Computed values

Crystal	Case	Method	Remark	in-plane IR intensity per cell (x + y) [km/mol]
hydroxylated (101) face of α-cristobalite SiO2 with 4.9 OH nm⁻² present as single silanols	band of the symmetric Al-C stretch of CH3 bonded to Al (one mode per cell) at the reacting site after the step O-SiMe3* + AlMe3 → O-AlMe2* + SiMe4 (earlier: SiMe3(NMe2) binds at O-H and loses NMe2 as HNMe2), 1.6 nm² cell	PBEsol	not checked against measurements; the product may have lower forms; less sure, as it couples to atoms that were held; rough, from few k-points	6.7